First-principles data

We ran DFT-r2SCAN on an O atom (bonded to 1 In and 2 Ga; 3.57 Å from the defect) at an O vacancy with one H 2.4 Å away (charge -1; as H on metal; the missing O was bonded to 1 In, 1 Ga and 2 Zn; the metals nearest to the vacant site are Zn at 1.5 Å, Zn at 1.6 Å, In at 2.0 Å, Ga at 3.0 Å and Ga at 3.6 Å) in amorphous In-Ga-Zn oxide (In:Ga:Zn = 1:1:2) (remark: not checked against measurements; a learned potential made the glass; it may ionize in a larger cell; metals trap two of the electrons, and in HSE06 such forms are almost never as stable as charge +1; includes a lasting rearrangement of the glass; without the cell's charged background, about 0.2 eV higher per unit of positive charge; with the core hole its sign may differ) and found that its O 1s XPS binding energy shift (initial-state approximation) referenced to the mean of all O sites in the defect-free film is -0.18 eV and its O 1s BE shift (initial state only, same atom, defective minus pristine) is 0.23 eV.

When free-standing wz-ZnO(0001) (bulk space group P6_3mc, thickness of 7 cation layers) (2×2 cell, with 2 × (OH⁻ added on the positive face and H⁺ added on the negative face) per 36 Å² cell) is calculated with r2SCAN+rVV10 (remark: not checked against measurements), the mean bond length in cation plane 7 from the P+ surface is 1.956 Å.

When chd(ads) → cyclo[CH<sub>2</sub>CHCHCHCHCH](ads) + H(ads) on C<sub>6</sub>H<sub>6</sub>-precovered Mo(110) (1.7 C<sub>6</sub>H<sub>6</sub> per nm²) (1.75 nm² cell, chd: 1,3-cyclohexadiene) is calculated with rev-vdW-DF2 (remark: this method missed its lab check on clean surfaces' barriers; any barrier to entering the layer is left out), the transition-state energy relative to the gas-phase reactant is -2.26 eV.

When the removal of one surface atom as SiF2(g) on HF-covered Si(111):H (one H atop each top-layer Si atom, 5.2 adsorbed HF per nm²) (1.15 nm² cell) is calculated with HSE06//r2SCAN+rVV10 (remark: not checked against measurements; a rebuilt layer, which a real surface needn't reach; an upper bound), the removal energy at the easiest site found, with any ligands taken from the surface is 1.82 eV.